Calculated properties

Calculations on decomposition of adsorbed CH₂C(O)O to adsorbed CH₂ and adsorbed CO₂ on the Co(0001) surface with RPBE//rev-vdW-DF2 (remark: not checked against measurements) yield a reaction energy (each species adsorbed separately) of -0.37 eV.

With r²SCAN+rVV10//rev-vdW-DF2, we obtain for SiHCH2CHCH2 adsorbed on Co/Si-terminated CoSi(100) (remark: the same calculation in rev-vdW-DF2 missed its lab check; the slab's lower magnetic state isn't used) a formation energy (against CH4(g), SiH4(g) and H2(g)) of 1.15 eV.

Calculations on the gas-phase dissociative electron attachment e⁻ + α-terpinene → C10H15 (SMILES C[C](C)C1=CC=C(C)CC1) + H⁻ (parent molecule: 1-isopropyl-4-methyl-1,3-cyclohexadiene) with ωB97M-V//ωB97X-D3(BJ) (remark: not checked against measurements) yield a thermochemical threshold energy at 0 K of 2.53 eV.

Calculations on Si–N bond cleavage by F⁻ in the silicon nitride cluster model Si(NHSiH₃)(NH₂)₂-NH₂ in aqueous solution (3 added explicit waters, c(etchant) = 1 mol/L, along the associative path) with LC-ωPBE-D3(BJ)/SMD//B3LYP-D4 (remark: this method missed its lab check) yield a Gibbs energy of the product complex relative to the separated reactants (25 °C) of 1.8 kJ/mol.

Calculations on a Zn atom (bonded to 4 O; 3.94 Å from the defect) at interstitial H (charge -1; as H on metal; nearest metals Zn at 1.6 Å, In at 1.8 Å, Ga at 2.5 Å, Zn at 3.0 Å and In at 3.2 Å) in amorphous InGaZnO₄ quenched at 270 K/ps with LAK on r²SCAN geometries (remark: such values missed their lab check; a learned potential made the glass; usually not the lowest form at this charge) yield a quadrupole coupling C_Q of ⁶⁷Zn of 23.8 MHz.

With DD-RSH-CAM, we obtain for Al_Zr in monoclinic ZrO₂ (P2₁/c) (remark: this method missed its lab check) a transition level above valence band (+1/-1) of 2.08 eV and a transition level below conduction band (+1/-1) of 4.21 eV.

Calculations on wurtzite AlN with Zn on 25% of the cation sites and Ge on 25% of the cation sites (stress-free, one quasi-random Al24Zn12Ge12N48 cell) with DFT-r2SCAN (remark: the same calculation in r2SCAN+rVV10 missed its lab check) yield an optical permittivity perpendicular to c of 4.95 and an optical permittivity along c of 5.14.

With r²SCAN+rVV10, we obtain for methanol on clean Ru(0001) (intact molecule, surface coverage 0.99 nm^-2) a shortest bond from adsorbate O to surface Ru of 2.23 Å, a largest change in C-O bond length on adsorption of 0.022 Å, a largest change in O-H bond length on adsorption of 0.008 Å and a largest change in C-H bond length on adsorption of -0.006 Å.

Calculations on tricarbonyl(trimethylenemethane)ruthenium adsorbed on a full inhibitor layer of 1,3-dimethylimidazol-2-ylidene (bound by IMe + H* → C5H9N2*; 0.7 per nm²) on methylated amorphous SiO₂ with 2.8 Si-CH₃/nm² and 1.4 OH/nm² (model of SiOCH) (10 Pa gas pressure, 1.45 nm² cell) with transition-state theory on rev-vdW-DF2//r²SCAN+rVV10 (remark: not checked against measurements; one patch of a glass that a learned potential made; the slab may have a lower form; with estimated vibrations) yield a log10 of the equilibrium fractional coverage by the intact molecule, ignoring reactions (250 °C) of -9.9.

Calculations on the redox pair [RuF₂(H₂O)₄]⁺/[RuF₂(H₂O)₄]⁰ (aqueous, n = 1) with ωB97M-V/SMD//B3LYP-D4 with no outer waters and a literature proton hydration energy (remark: this method missed its lab check; the method's mean absolute error on like measurements is 0.49 V) yield a standard reduction potential vs SHE of -0.11 V.

With HISS, we obtain for an O vacancy in the near-interface region of SiO₂ on polar-face 4H-SiC (0.4 Å into the amorphous SiO2 from interface 2, the C face, (000-1), of 4H-SiC against SiO2, total charge +1, reaction: among the atoms of Si-H-C, a step that breaks C-H and forms C-Si and O-H) (remark: one path at one site in one model; a more direct path may be much lower; not checked against measurements) a forward barrier of 1.98 eV.

With HISS, we obtain for one N atom replacing one O atom in amorphous In-Ga-Zn oxide (In:Ga:Zn atomic ratio 1:4:1) (O site, first coordination shell in the undefected structure: 2 Ga (1.83, 1.87 Å) + 1 In (2.25 Å)) (remark: a learned potential made the glass; not checked against measurements, and a related check on crystals missed; one site in one model) a reaction energy of filling the O vacancy (negative if favourable) (from ½N2, charge 0 when empty and -1 when filled, Fermi level at the conduction band minimum) of -0.96 eV and a reaction energy of filling the O vacancy (negative if favourable) (from ½N2, charge +2 when empty and -1 when filled, Fermi level at the conduction band minimum) of -2.57 eV.

With ωB97X-D3(BJ), we obtain for gaseous Sn(iPr)(NMe2)⁻ (doublet, anion of: (dimethylamido)(isopropyl)tin) a Sn-C distance (center to ligand) of 2.248 Å, a Sn-N distance of 2.143 Å and a C-Sn-N angle of 93 degrees.

With RPBE//rev-vdW-DF2, we obtain for CH₃O(ads) → CH₃(ads) + O(ads) on NiSi(010) (Ni/Si termination, b < a < c) an activation barrier from the adsorbed reactant of 1.37 eV.

Calculations on an O atom (neighbours Ga at 1.79 Å (which has 3 O), Ga at 1.84 Å (4 O), Ga at 2.01 Å (5 O); 2.57 Å from the defect) at an O vacancy (charge +1; the missing O was bonded to 2 Ga and 1 Zn; nearest metals Ga at 1.9 Å, Zn at 1.9 Å, Ga at 1.9 Å, Ga at 3.1 Å and Ga at 3.3 Å) in amorphous indium gallium zinc oxide with an atomic ratio of In:Ga:Zn = 1:2:1 with DFT-r2SCAN (remark: a learned potential made the glass; the structure isn't a minimum in HSE06; this form is never the stable one in HSE06) yield a net s spin on the atom (in its PAW sphere) of 0.004 electrons and a net p spin on the atom (in its PAW sphere) of 0.063 electrons.

With transition-state theory on RPBE//r²SCAN+rVV10, we obtain for the reaction N-H* + BCl3 → N-BCl2* + HCl (first ligand exchange) on β-Si3N4(0001) with 6.0 NH2 and 6.0 NH per nm² (1.50 nm² cell) (remark: r2SCAN+rVV10 missed its lab check on barriers; the saddle may be that of another motion) a log10 of the rate constant of crossing the barrier in s⁻¹ (from the adsorbed state, 100 °C) of 3.2, a log10 of the rate constant of crossing the barrier in s⁻¹ (from the adsorbed state, 200 °C) of 5.3, a log10 of the rate constant of crossing the barrier in s⁻¹ (from the adsorbed state, 300 °C) of 6.7 and a log10 of the rate constant of crossing the barrier in s⁻¹ (from the adsorbed state, 400 °C) of 7.6.

With r²SCAN+rVV10//rev-vdW-DF2, we obtain for decomposition of adsorbed Ir(CO)₃ to adsorbed Ir(CO)₂ and adsorbed CO on the Ir(211) surface (remark: the same calculation in rev-vdW-DF2 missed its lab check) an activation barrier from the adsorbed reactant of 0.09 eV.

Calculations on gaseous ReBr4⁺ (triplet, cation of: rhenium tetrabromide) with B2GP-PLYP-D3(BJ)//ωB97X-D3(BJ) (remark: the singlet is spin-contaminated, so the true gap is probably about twice this) yield an electronic energy of the singlet relative to the triplet of 0.23 eV.

With DFT-PBEsol, we obtain for monoclinic P21/c Hf₀.₅Zr₀.₅O₂ with 18.8% cation-site Eu doping and 4.69% of O sites vacant for charge compensation (no applied stress, one SQS realization with cell contents Hf₁₃Zr₁₃Eu₆O₆₁) a mean static permittivity (at fixed strain) of 19.0, a lowest principal static permittivity (at fixed strain) of 16.7, a middle principal static permittivity (at fixed strain) of 19.6 and a highest principal static permittivity (at fixed strain) of 20.7.

Calculations on a surface Al atom (bonded to 3 O, and to N of the adsorbate; 0.4 Å above the adsorbate-free surface's top heavy atom) beside intact adsorbed SiMe3(NHSiMe3) on bare, unpassivated (0001) surface of the α polymorph of Al₂O₃ (adsorbate coverage of 0.73 per nm²) with r²SCAN on r²SCAN+rVV10 geometries yield a Bader charge of Al (ground state) of 2.47 e and a Bader charge of Al (with the core hole, counting its charge) of 2.91 e.

With DFT-r2SCAN, we obtain for Heusler Ni2HfAl (Fm-3m) a lattice constant a of 6.042 Å. Experimentally, Ni2HfAl (Fm-3m) has a = 6.081 Å (Cu2MnAl type).

Calculations on cyclo-C(CHCH)CCHCHCHCH adsorbed on Mo(321) with optB88-vdW//rev-vdW-DF2 (remark: the same calculation in rev-vdW-DF2 missed its lab check) yield a formation energy (against CH4(g) and H2(g)) of 6.39 eV.

Calculations on the decomposition of surface-bound C₂H₂ to 2 surface-bound CH fragments on the Rh(111) facet with RPBE//rev-vdW-DF2 yield an activation barrier from the adsorbed reactant of 0.72 eV and an energy of the transition state relative to the gas-phase reactant of -1.37 eV.

Calculations on Mg_Al in AlNi (Pm-3m) (rich conditions defined by equilibrium with the elemental solids or by vacancy formation energies falling to zero, other intermetallic or compound phases disregarded) with PBEsol on r²SCAN geometries (remark: not checked against measurements) yield a solution energy (Ni-rich, Mg from bulk Mg) of -0.33 eV and a solution energy (Al-rich, Mg from bulk Mg) of 0.79 eV.

With DFT-HSE06, we obtain for Osᵢ in diamond cubic Si (Fd-3m) (charge -1, spin 1/2, about D2d symmetry, nucleus: Si with 4 Si at 2.35 to 2.36 Å, 4.49 Å from the atom with the most spin, mean of 8 alike) (remark: the isotropic part lacks core polarization) a principal ²⁹Si hyperfine value (smallest in size) of -19.6 MHz, a principal ²⁹Si hyperfine value (middle in size) of -20.5 MHz and a principal ²⁹Si hyperfine value (largest in size) of -24.1 MHz.

With r²SCAN+rVV10//rev-vdW-DF2, we obtain for the reaction MoF2* + H* → MoF* + HF* on Si-terminated tetragonal MoSi2(112) (remark: this method puts whole depositions too far uphill; the surface itself rearranges) a reaction energy (each species adsorbed separately) of -0.16 eV.

Calculations on the gas-phase ion-pair formation e⁻ + IF7 → IF6⁺ + F⁻ + e⁻ with ωB97M-V//ωB97X-D3(BJ) (remark: not checked against measurements) yield a thermochemical threshold energy at 0 K of 8.61 eV.

With r²SCAN+rVV10, we obtain for the reaction Cl* + H* → HCl(g) (recombinative desorption) at neighbouring atoms of two dimers in one row (Si-Cl and Si-H) on Si(001)-2×1 with H background coverage around the reaction site and one As atom just beneath that site (2.36 nm² slab cell) (remark: this method missed its lab check on barriers) an activation barrier of 2.05 eV, a reverse barrier (from the adsorbed products) of 0.11 eV and an overall barrier (largest rise from any state to a later one, desorption included) of 2.18 eV.

With transition-state theory on optB88-vdW//r²SCAN+rVV10, we obtain for the reaction [C2H5O]* + Ru(tmm)(CO)3 → [C2H5O]Ru(tmm)(CO)2* + CO (Ru(tmm)(CO)3 = tricarbonyl(trimethylenemethane)ruthenium) at a full inhibitor layer of ethanol (bound by EtOH + OH* → C2H5O* + H2O; 5.6 per nm²), less one molecule per cell, on OH-covered Cu₂O(100) (5.6 bridging OH per nm²), a model for native Cu oxide (10 Pa gas pressure, 1.43 nm² cell) (remark: not checked against measurements; a higher saddle may lie on the way; a surface atom is drawn up, over an unknown barrier; an unconfirmed saddle; with estimated vibrations) a log10 of the rate constant of the reaction from the adsorbed state in s⁻¹ (250 °C) of -15.9.

With ωB97M-V//ωB97X-D3(BJ), we obtain for the dissociative attachment of a free electron to FeCl(CO) (gas phase, products Fe(CO)⁻ and Cl) (remark: not checked against measurements; spin-contaminated) a thermochemical threshold energy at 0 K of 4.01 eV.

With r²SCAN + a Boltzmann size-effect model, we obtain for A15 SnMo₃ ((110) surface orientation, [001] transport direction, no grain boundaries, purely diffuse surface scattering) (remark: not checked against measurements; its bulk resistivity comes from a calculation that missed its lab check) a thin-film resistivity at 295 K (5 nm thick) of 27.1 μΩ cm, a thin-film resistivity at 295 K (10 nm thick) of 22.3 μΩ cm and a thin-film resistivity at 295 K (20 nm thick) of 19.8 μΩ cm.

With ωB97M(2)//PBE0-D3(BJ), we obtain for the gas-phase reaction SbEt3 + HF → SbEt2F + C2H6 (remark: not checked against measurements; the barrier from the reactants' complex may be much higher) an activation enthalpy at 298 K (one step, from separated reactants) of 132.7 kJ/mol.